DFT results

| Compound | Space group | Functional | Result |
|---|---|---|---|
| BaZrGe3O9 | P-6c2 | r2SCAN | mass per unit volume 4.47 g/cm^3; energy above the lowest-energy combination of other phases 12 meV per atom; cohesive energy 5.69 eV per atom |
| NaLiCN₂ | P4/nmm | r²SCAN+rVV10 | mass per unit volume 1.93 g/cm^3; cohesive energy 4.72 eV per atom |